First-principles data

1. the reaction CH3CH(CH2)NC(CH3)NCH(CH3)CH3* → CH3CH(CH2)NC(CH2)NCH(CH3)CH3* + H* on Ni/Si-terminated NiSi(010) (axes b < a < c): harmonic transition-state theory on r2SCAN+rVV10//rev-vdW-DF2 (remark: the same calculation in rev-vdW-DF2 missed its lab check on barriers; the surface itself rearranges) log10 of the reverse rate constant in s⁻¹ at 300 °C, per site at unit coverages 3.7
2. step SiH₄* → SiH₃* + H* on hfac-precovered Rh(111) (1.3 hfac/nm²), 1.57 nm² cell, hfac: hexafluoroacetylacetonate: harmonic transition-state theory on RPBE//rev-vdW-DF2 (remark: no saddle, as the path falls straight to the products; further bonds break past the saddle) log10 of the reverse rate constant in s⁻¹ at 300 °C, per site at unit coverages -3.2, common logarithm of the reaction probability per surface collision from the gas phase at 300 °C, layer blocking not included -1.4
3. the reaction Ru(chd)* → Ru(cyclo[CH2CHCHCHCHCH])* + H* on Ru(10-15), chd: 1,3-cyclohexadiene: harmonic transition-state theory on rev-vdW-DF2 (remark: this method missed its lab check on barriers; an adsorbate's ring lies on the surface, and has nearly left its metal) log10 of the reverse rate constant in s⁻¹ at 300 °C, per site at unit coverages 6.3
4. HI* dissociation into H* and I* on N(CH₃)₂-covered Mo(110) (N(CH₃)₂ coverage 4.5 nm⁻²), 1.12 nm² cell: harmonic transition-state theory on RPBE//rev-vdW-DF2 (remark: the layer rearranges into a higher form than its reference, and a lower one may exist; the saddle is mainly another motion than the bond's breaking) log10 of the reverse rate constant in s⁻¹ at 300 °C, per site at unit coverages -8.0
5. H loss from Si₃H₈* to give SiH₃SiH₂SiH₂* and H* on the Si-terminated (110) facet of Mo₃Si already carrying 7.4 Br adatoms per nm², 1.35 nm² cell: harmonic transition-state theory on rev-vdW-DF2 (remark: this method missed its lab check on clean surfaces' barriers; the layer rearranges into a higher form than its reference, and a lower one may exist; only an estimate, as no saddle converged) log10 of the reverse rate constant in s⁻¹ at 300 °C, per site at unit coverages 5.6, common logarithm of the reaction probability per surface collision from the gas phase at 300 °C, layer blocking not included -11.4
6. reaction IrCp(CO)* → Ir(CO)* + (Cp)* on Ir(211): harmonic transition-state theory on r2SCAN+rVV10//rev-vdW-DF2 (remark: the same calculation in rev-vdW-DF2 missed its lab check on barriers; the barrier may be far too high, as the top wasn't joined to the reactant; no saddle, as the path falls straight to the products) log10 of the reverse rate constant in s⁻¹ at 300 °C, per site at unit coverages 5.8
7. reaction Hf(CH3O)(MeCp)2N* → Hf(MeCp)2N* + CH3O* on Hf/N-terminated HfN(100): harmonic transition-state theory on RPBE//rev-vdW-DF2 (remark: an adsorbate's ring lies on the surface, and has nearly left its metal) log10 of the reverse rate constant in s⁻¹ at 300 °C, per site at unit coverages 6.3
8. reaction SiHCl₃* → SiCl₃* + H* on Ni-terminated δ-Ni₂Si(100) (axes b < a < c) precovered with 2.9 PF₃ per nm², 1.05 nm² cell: harmonic transition-state theory on rev-vdW-DF2 (remark: this method missed its lab check on clean surfaces' barriers; the layer rearranges into a higher form than its reference, and a lower one may exist) log10 of the reverse rate constant in s⁻¹ at 300 °C, per site at unit coverages 8.3, common logarithm of the reaction probability per surface collision from the gas phase at 300 °C, layer blocking not included 0.0
9. decomposition of SiH₂Cl₂* to SiHCl₂* + H* over Co/Si-terminated CoSi(100) in the presence of coadsorbed CH₂CHCH₂ (3.4 nm⁻²), 1.17 nm² cell: harmonic transition-state theory on rev-vdW-DF2 (remark: this method missed its lab check on clean surfaces' barriers; the layer rearranges into a higher form than its reference, and a lower one may exist) log10 of the reverse rate constant in s⁻¹ at 300 °C, per site at unit coverages 11.2, common logarithm of the reaction probability per surface collision from the gas phase at 300 °C, layer blocking not included 0.0